DFT results

r2SCAN+rVV10 predicts that CuTl₂GeBr₅ (Cmc2₁) has a nearest-neighbour Cu–Br distance of 2.44 Å, a nearest-neighbour Ge–Br distance of 2.58 Å and a nearest-neighbour Tl–Br distance of 3.16 Å.
r2SCAN+rVV10 predicts that CuLaSrTeSe₂ (Cmcm) has a nearest-neighbour Cu–Se distance of 2.46 Å, a nearest-neighbour Cu–Te distance of 2.66 Å, a nearest-neighbour La–Se distance of 2.99 Å and a nearest-neighbour Sr–Se distance of 3.15 Å.